DFT results

| Formula | System | Theory | Remark | Relative change in interlayer spacing from the bulk value for cation layers 1 and 2 (layer 1 at the surface, mean of the two faces) [%] | Relative change in interlayer spacing from the bulk value for cation layers 2 and 3 (layer 1 at the surface, mean of the two faces) [%] | Relative change in interlayer spacing from the bulk value for cation layers 3 and 4 (layer 1 at the surface, mean of the two faces) [%] | Relative change in interlayer spacing from the bulk value for cation layers 4 and 5 (layer 1 at the surface, mean of the two faces) [%] |
|---|---|---|---|---|---|---|---|
| a free-standing (110) film of 8 cation layers cut from polar orthorhombic (Pca21) HfO2 | polar axis c, with 3 × (O replaced by NH) on each face per 36 Å² cell | r2SCAN+rVV10 | not checked against measurements | -1.4 | -1.4 | 2.7 | -1.4 |